Calculations on the initial uptake of MoCl5 after the inhibitor acetylacetone (enol) (100 Pa; a full layer wherever it stays) on bare W(110) surface versus an amorphous Si3N4 surface with 4.3 NH2 per nm² and 4.3 NH per nm² (precursor at 10 Pa) with transition-state theory on optB88-vdW//r2SCAN+rVV10 (no better than guessing on published processes) (remark: r2SCAN+rVV10 missed its lab check on sticking probabilities; first steps on ideal surfaces, not a film's selectivity; one patch of a glass that a learned potential made; the limits are for a further step that takes 1 s or no time; the slab has a lower form; this approach missed its lab check on selectivity; uptake on Si3N4 may be too high; uptake on W(110) is rough) yield a lower bound on log10 of the ratio of uptake rates, W(110) to Si3N4, at 250 °C of 25.5, a lower bound on log10 of the ratio of uptake rates, W(110) to Si3N4, at 400 °C of 17.1, a lower bound on log10 of the ratio of uptake rates, W(110) to Si3N4, at 550 °C of 11.9, an upper bound for the uptake rate on W(110) relative to that on Si3N4, as log10, at 250 °C of 51.3, an upper bound for the uptake rate on W(110) relative to that on Si3N4, as log10, at 400 °C of 40.1 and an upper bound for the uptake rate on W(110) relative to that on Si3N4, as log10, at 550 °C of 32.9.